{"formula": "Fe1 Ge1 Ir1 Ru1", "sg": "F-43m", "case": "(211)-oriented surface", "xc": "DFT-r2SCAN", "surface energy [J/m2]": 2.0}
{"formula": "Pt3 Rh1 Sb4", "sg": "P-3m1", "case": "(10-11)-oriented surface", "xc": "DFT-r2SCAN", "surface energy [J/m2]": 0.8}
{"formula": "Mg1 O3 Zn2", "sg": "P6_1", "case": "(11-21)-oriented surface", "xc": "DFT-r2SCAN", "surface energy [J/m2]": 1.5}
{"formula": "TiV4MnRu2", "sg": "P4/mmm", "case": "(203) surface", "xc": "DFT-r2SCAN", "surface energy [J/m2]": 2.9}
{"formula": "Al1 B1 Cu1 N4 P1", "sg": "I-4", "case": "(100)-oriented surface", "xc": "DFT-r2SCAN", "surface energy [J/m2]": 2.4}
{"formula": "Cu1 N2 Nb1", "sg": "R-3m", "case": "(01-12)-oriented surface", "xc": "DFT-r2SCAN", "surface energy [J/m2]": 0.7}
{"formula": "Ta24Os5Ir3", "sg": "Im-3", "case": "(310) surface", "xc": "DFT-PBEsol", "surface energy [J/m2]": 3.3}
{"formula": "Ba3 O9 Rh2", "sg": "R-3c", "case": "(01-12)-oriented surface", "xc": "DFT-r2SCAN", "surface energy [J/m2]": 0.5}
{"formula": "Co1 Cr1 O3", "sg": "R3c", "case": "(11-20)-oriented surface", "xc": "DFT-r2SCAN", "surface energy [J/m2]": 1.9}
{"formula": "Hf1 N4 Ti3", "sg": "P6_3/mmc", "case": "(10-12)-oriented surface", "xc": "DFT-r2SCAN", "surface energy [J/m2]": 2.0}
{"formula": "Cr3 In2 O12", "sg": "P2_1/c", "case": "(100)-oriented surface, no spin", "xc": "DFT-r2SCAN", "surface energy [J/m2]": 0.6}
{"formula": "Ga2 O5 Ti1", "sg": "Cmcm", "case": "(043)-oriented surface", "xc": "DFT-r2SCAN", "surface energy [J/m2]": 1.0}
{"formula": "In3 P4 Sc1", "sg": "P6_3mc", "case": "(10-10)-oriented surface", "xc": "r2SCAN+rVV10", "surface energy [J/m2]": 0.7}
{"formula": "L12 ScAl3", "sg": "Pm-3m", "case": "(221) surface", "xc": "DFT-r2SCAN", "surface energy [J/m2]": 1.5}
{"formula": "Ca2 O4 Ta1", "sg": "Pbca", "case": "(101)-oriented surface", "xc": "DFT-r2SCAN", "remark": "perhaps lowered by a distortion", "surface energy [J/m2]": 0.8}
{"formula": "Ba2CuP2", "sg": "C2/m", "case": "(40-1) surface", "xc": "r2SCAN+rVV10", "surface energy [J/m2]": 0.6}
{"formula": "Li1 N3 Zr2", "sg": "C2/c", "case": "(131)-oriented surface", "xc": "DFT-r2SCAN", "surface energy [J/m2]": 1.2}
{"formula": "LiCaN", "sg": "Pnma", "case": "(100) surface", "xc": "DFT-r2SCAN", "surface energy [J/m2]": 0.9}
{"formula": "ErMgPd", "sg": "P-62m", "case": "(10-10) surface", "xc": "DFT-r2SCAN", "surface energy [J/m2]": 1.2}
{"formula": "Ba1 S1 Sb2 Th2", "sg": "P4/nmm", "case": "(001)-oriented surface", "xc": "r2SCAN+rVV10", "surface energy [J/m2]": 0.5}
{"formula": "Ca3Lu2Ge3O12 garnet", "case": "(100)-oriented surface", "xc": "DFT-r2SCAN", "remark": "may be polar", "surface energy [J/m2]": 1.5}
{"formula": "C40 WAl2", "case": "(11-21)-oriented surface", "xc": "DFT-r2SCAN", "remark": "perhaps lowered by a distortion", "surface energy [J/m2]": 1.6}
{"formula": "H1 Li17 N6", "sg": "P31m", "case": "(2-1-11)-oriented surface", "xc": "DFT-r2SCAN", "remark": "may be polar", "surface energy [J/m2]": 0.8}
{"formula": "Ge3 Se5", "sg": "P-3m1", "case": "(10-11)-oriented surface", "xc": "DFT-r2SCAN", "surface energy [J/m2]": 0.1}
{"formula": "Bi1 Hg1 Sr2", "sg": "P4/mmm", "case": "(311)-oriented surface", "xc": "r2SCAN+rVV10", "surface energy [J/m2]": 0.7}
{"formula": "P4 Ta3 V1", "sg": "P6_3/mmc", "case": "(10-12)-oriented surface", "xc": "DFT-r2SCAN", "surface energy [J/m2]": 2.3}
{"formula": "Ga1 Pd2 Y1", "sg": "P6_3/mmc", "case": "(20-23)-oriented surface", "xc": "DFT-PBEsol", "surface energy [J/m2]": 1.5}
{"formula": "C2 Pb1 Si1", "sg": "I-42d", "case": "(100)-oriented surface", "xc": "DFT-r2SCAN", "surface energy [J/m2]": 0.9}
{"formula": "MgNb2O6", "sg": "P-3", "case": "(0001) surface", "xc": "DFT-r2SCAN", "surface energy [J/m2]": 0.6}
{"formula": "Ca1 Sn1 Te2", "sg": "P-3m1", "case": "(01-14)-oriented surface", "xc": "r2SCAN+rVV10", "surface energy [J/m2]": 0.5}
{"formula": "C2 Hf1 W1", "sg": "P6_3/mmc", "case": "(10-10)-oriented surface", "xc": "DFT-r2SCAN", "surface energy [J/m2]": 3.0}
{"formula": "C6 Ta1 Ti5", "sg": "C2/m", "case": "(131)-oriented surface", "xc": "DFT-r2SCAN", "surface energy [J/m2]": 1.7}